Computed values

Task: estimate the HISS result for a La-on-Sc substitution (La$_\text{Sc}$) (8-fold site) in Sc$_4$AgZnGa$_2$ (R-3m) (1-in-16 replacement).
Answer: near-Fermi-level density of states (DOS, window half-width ≈ 0.4 eV) 0.474 states/eV per atom

Task: estimate the PBEsol result for B2 cesium auride (remark: doubtful).
Answer: mean clamped-ion dielectric constant 6.161 and isotropically averaged refractive index n(λ → ∞) 2.482

Q: What does r2SCAN give for neutral antisite Al on the Ga sublattice (Al$_\text{Ga}$) (site 5 of 6) in Ga$_6$AlBAs$_8$ (Pm) (64-atom simulation cell, with respect to the elemental phases)?
A: The defect formation enthalpy ΔH$_f$ is -0.35 eV.

In experiments on GeO2 (P3121), the band gap is 6.6 eV (hexagonal, quartz type).
Q: What does HISS give for alpha-quartz germanium dioxide?
A: The calculated E$_{gap}$ is 6.62 eV.

Task: estimate the PBEsol result for BaLa$_2$Co (P-3m1).
Answer: second-order elastic constant C$_{33}$ 30.48 GPa, second-order elastic constant C$_{44}$ 7.89 GPa, ν$_H$ 0.308, polycrystalline longitudinal sound velocity 2.478 km s⁻¹, shear sound speed (polycrystalline) 1.306 km s⁻¹ and Debye temperature derived from elastic moduli 133.6 K

Q: What does r2SCAN+rVV10 give for a Ti-on-vanadium substitution (Ti$_\text{V}$) (site 1 of 2) in CaZrV$_2$O$_8$ (I-4m2) (1-in-6 replacement) (remark: doubtful: it includes the strain energy of another functional's geometry)?
A: The energy of substitution is 1.25 eV.

Task: estimate the rev-vdW-DF2 result for PdGeSe$_4$ (P-1).
Answer: near-Fermi-level density of states (DOS, window half-width ≈ 0.4 eV) 0.366 states/eV per atom

Q: What does MACE-MPA-0 (machine-learned potential) give for LaIr$_2$Ge (I4$_1$/amd)?
A: The second-order elastic constant C$_{44}$ is 35.74 GPa and the ν$_H$ is 0.361.

Q: What does rMS-RPBEl give for Sn4Ge2PbSi (Cm)?
A: The near-Fermi-level density of states (DOS, window half-width ≈ 0.4 eV) is 0.098 states/eV per atom.

Task: estimate the SCAN+rVV10 result for LaYAg$_2$(110) surface (P4/mmm) (10.3 Å slab).
Answer: workfunction 3.13 eV

Task: estimate the HSE06 result for Ti$_2$CO(110) surface (I4$_1$/amd) (7.5 Å slab).
Answer: workfunction 3.07 eV

Task: estimate the PBEsol result for Hf2Nb3C2N3 (C2/m).
Answer: ΔH$_f$ -1.21 eV per atom

Task: estimate the SevenNet-0 (machine-learned potential) result for a neutral missing Mg atom (v$_\text{Mg}$) in Mg$_2$Rh$_5$NiB$_2$ (P4/mbm) (40-atom simulation cell, with respect to the elemental phases).
Answer: defect formation enthalpy ΔH$_f$ 2.40 eV

Measurements on NpAs2 (P4/nmm) find an ordered moment of 1.45 μB (ZrSiS type, for Np).
Task: estimate the PBEsol result for NpAs2 (P4/nmm).
Answer: near-Fermi-level density of states (DOS, window half-width ≈ 0.2 eV) 2.205 states/eV per atom, spin polarization ratio near the Fermi energy 84.96 % and largest on-site spin moment 2.850 μB

Q: What does HSE06 give for beta-tungsten (remark: doubtful)?
A: The near-Fermi-level density of states (DOS, window half-width ≈ 0.2 eV) is 0.239 states/eV per atom.

Task: estimate the SevenNet-l3i5 (machine-learned potential) result for BaSrLa$_2$Co$_4$O$_{10}$ (I4/mmm).
Answer: shear sound speed (polycrystalline) 1.722 km s⁻¹ and Debye temperature derived from elastic moduli 244.9 K